Within r²SCAN+rVV10, ordered Rb0.5K0.5PbCl3 [Amm2, #38] is found to have an electron density of states mass of 0.72 m_e, an effective density of conduction states at 300 K of 1.5e+19 per cm³, a distance to the next conduction band of 0.16 eV, a hole mass of 0.40 m_e, a hole density of states mass of 0.39 m_e and an effective density of valence states at 300 K of 6.1e+18 per cm³. CePuO4 [R-3m] was studied in DFT-r2SCAN, where its electron density of states mass equals 7.7 m_e, its effective density of conduction states at 300 K equals 5.4e+20 per cm³, its distance to the next conduction band of its spin equals 0.00 eV, its distance to the conduction bottom of the other spin equals 0.16 eV, its hole mass equals 3.5 m_e and its hole density of states mass equals 3.7 m_e. Ba6TeSe3S2 [C2/m] was studied in r²SCAN+rVV10, where its electron density of states mass equals 0.93 m_e, its effective density of conduction states at 300 K equals 2.3e+19 per cm³, its distance to the next conduction band equals 0.50 eV, its hole mass equals 0.74 m_e, its hole density of states mass equals 1.0 m_e and its effective density of valence states at 300 K equals 2.6e+19 per cm³. YVO4 [P4/nbm, #125] was studied in DFT-r2SCAN, where its electron density of states mass equals 1.5 m_e, its effective density of conduction states at 300 K equals 4.5e+19 per cm³, its distance to the next conduction band equals 0.19 eV, its hole mass equals 3.9 m_e, its hole density of states mass equals 11 m_e and its effective density of valence states at 300 K equals 8.8e+20 per cm³. Within r²SCAN+rVV10, Pb2YPaS6 [R3, #146] is found to have an electron density of states mass of 31 m_e, an effective density of conduction states at 300 K of 4.4e+21 per cm³, a distance to the next conduction band of 0.11 eV, a hole mass of 2.8 m_e, a hole density of states mass of 5.5 m_e and an effective density of valence states at 300 K of 3.3e+20 per cm³. Within r²SCAN+rVV10, CdAlSbPo [R3m, #160] is found to have an electron density of states mass of 0.052 m_e, an effective density of conduction states at 300 K of 2.9e+17 per cm³, a distance to the next conduction band of 0.75 eV, a hole mass of 0.40 m_e, a hole density of states mass of 1.0 m_e and an effective density of valence states at 300 K of 2.6e+19 per cm³. CoP2O6 [C2/c, #15] was studied in r²SCAN+U, where its electron density of states mass equals 13 m_e, its effective density of conduction states at 300 K equals 1.1e+21 per cm³, its distance to the next conduction band of its spin equals 0.07 eV, its distance to the conduction bottom of the other spin equals 0.11 eV, its hole density of states mass equals 12 m_e and its effective density of valence states at 300 K equals 1.1e+21 per cm³. Within r²SCAN+rVV10, CsRbAgP [P2_1/m, #11] is found to have an electron density of states mass of 0.48 m_e, an effective density of conduction states at 300 K of 8.4e+18 per cm³, a distance to the next conduction band of 0.52 eV, a hole mass of 2.3 m_e, a hole density of states mass of 2.0 m_e and an effective density of valence states at 300 K of 7.3e+19 per cm³. SrCoF4 [Ama2, #40] was studied in r²SCAN+U, where its electron density of states mass equals 37 m_e, its effective density of conduction states at 300 K equals 5.6e+21 per cm³, its distance to the next conduction band of its spin equals 0.00 eV, its hole mass equals 32 m_e, its hole density of states mass equals 27 m_e and its effective density of valence states at 300 K equals 3.5e+21 per cm³. CuTaO3F [P-1, #2] was studied in DFT-r2SCAN, where its electron density of states mass equals 11 m_e, its effective density of conduction states at 300 K equals 9e+20 per cm³, its distance to the next conduction band of its spin equals 0.02 eV, its hole mass equals 17 m_e, its hole density of states mass equals 11 m_e and its effective density of valence states at 300 K equals 9.3e+20 per cm³. Within r²SCAN+rVV10, CsPH [P1] is found to have an electron density of states mass of 0.88 m_e, an effective density of conduction states at 300 K of 2.1e+19 per cm³, a distance to the next conduction band of 0.75 eV, a hole mass of 3.4 m_e, a hole density of states mass of 4.1 m_e and an effective density of valence states at 300 K of 2.1e+20 per cm³. Within r²SCAN+rVV10, C14H14ClNO6 [P-1, #2] is found to have an electron density of states mass of 7.1 m_e, an effective density of conduction states at 300 K of 4.7e+20 per cm³, a distance to the next conduction band of 0.01 eV, a hole mass of 16 m_e, a hole density of states mass of 8.1 m_e and an effective density of valence states at 300 K of 5.8e+20 per cm³. Within DFT-r2SCAN, CsHgAsO4 [P-1, #2] is found to have an electron density of states mass of 0.61 m_e, an effective density of conduction states at 300 K of 1.2e+19 per cm³, a distance to the next conduction band of 1.76 eV, a hole mass of 4.8 m_e, a hole density of states mass of 4.9 m_e and an effective density of valence states at 300 K of 2.7e+20 per cm³. C18H9F4NO2 [P-1, #2] was studied in r²SCAN+rVV10, where its electron density of states mass equals 13 m_e, its effective density of conduction states at 300 K equals 1.2e+21 per cm³, its distance to the next conduction band equals 0.08 eV, its hole mass equals 7.5 m_e, its hole density of states mass equals 7.8 m_e and its effective density of valence states at 300 K equals 5.5e+20 per cm³. Within DFT-r2SCAN, HfSn(BO3)2 [R-3] is found to have an electron density of states mass of 2.8 m_e, an effective density of conduction states at 300 K of 1.2e+20 per cm³, a distance to the next conduction band of 0.31 eV, a hole mass of 1.7 m_e, a hole density of states mass of 5.2 m_e and an effective density of valence states at 300 K of 3e+20 per cm³. Within DFT-r2SCAN, Ac4O2Se3F2 [P-3m1] is found to have an electron density of states mass of 0.61 m_e, an effective density of conduction states at 300 K of 1.2e+19 per cm³, a distance to the next conduction band of 0.58 eV, a hole mass of 1.7 m_e, a hole density of states mass of 2.6 m_e and an effective density of valence states at 300 K of 1.1e+20 per cm³.